Simulation summary

Crystal	Symmetry	Case	Theory	Remark	Substitution energy [eV]
Sc3InGa2N6	Cm	O substituting for N (next to 1 Ga and 5 Sc), 1 in 12	MACE-MPA-0 (machine-learned potential)	-	-2.95
ordered In$_{0.5}$Ga$_{0.5}$S	P$\bar{6}$m2	Sn$_\text{Ga}$ defect, substituted fraction x = 1/8	PBE+D3(BJ)	doubtful	1.48
WGe$_{2}$	I4/mmm	Sn$_\text{Ge}$ defect, substituted fraction x = 1/18	revTPSS	doubtful: it includes the strain energy of another functional's geometry	0.92
Al4TeSeS2	P3m1	Si substituting for Al (site 3 of 4), 1 in 16	MACE-MPA-0+D3(BJ) (machine-learned potential)	-	1.04